vdW-DF3-opt2 run on palladium diselenide [#205], Al_{Pd} center, 1 in 8 finished: electronic DOS in a window of about ±0.4 eV centered on the Fermi energy = 0.591 states/eV per atom
r²SCAN run on BaYb2NiO5, (100) film, about 7 Å thick, with Pt for the outermost Ni (remark: 4f moments left out) finished: net magnetic moment μ = 0.1 Bohr magnetons per atom
MACE-MPA-0 (machine-learned potential) run on Mg₂Cd₃S₃Se₂ [#44] finished: volume = 27 Å³/atom
GGA-PBEsol run on titanium vanadium nitride TiVN [#156], (11-20) facet, 5.8 Å film finished: E_surf = 3.1 J m-2